First-principles data

Q: What does optB88-vdW//r2SCAN+rVV10 give for the reaction O-H* + Hf(NEtMe)4 → O-Hf(NEtMe)3* + HNEtMe (Hf(NEtMe)4 = tetrakis(ethylmethylamido)hafnium) at a full inhibitor layer of acetic acid (bound by AcOH + OH* → C2H3O2* + H2O; 3.4 per nm²) on amorphous SiO₂ with 4.1 OH/nm² (1.45 nm² cell) (remark: not checked against measurements; from a constrained structure, not a true saddle; one patch of a glass that a learned potential made; the slab has a lower form)?
A: The transition-state energy (relative to the separated reactants) is -0.72 eV and the activation barrier (from the adsorbed state) is 0.58 eV.

Task: estimate the rev-vdW-DF2//r2SCAN+rVV10 result for the reaction imidazole → N2C3H3* + H* (by N-H scission, with the H going to the surface's N) on bare TiN(100) surface (1.16 nm² cell) (remark: r2SCAN+rVV10 missed its lab check on barriers).
Answer: transition-state energy (relative to the separated reactants) -0.10 eV